Calculated properties

V4FeRu3 (space group #47) was studied in r²SCAN, where its colour CIELAB (L*) equals 80, its colour CIELAB (a*) equals 0.00, its colour CIELAB (b*) equals -5 and its colour CIELAB (C*) equals 5.
SrAu2Al2 (space group #139) was studied in r²SCAN, where its interband ε2 (0.5 eV) equals 66, its interband ε2 (0.75 eV) equals 39, its interband ε2 (1 eV) equals 36, its interband ε2 (1.25 eV) equals 32, its interband ε2 (1.5 eV) equals 20 and its interband ε2 (2 eV) equals 9.8.